Q: What does r2SCAN+rVV10 give for InHg₅Ca₂ (Amm2)?
A: The volume is 24.1 Å³ per atom.

Q: What does r²SCAN give for Mg₃Bi₅Ba₈O₂₄ (Pm3̄m)?
A: The volume is 14.8 Å³ per atom.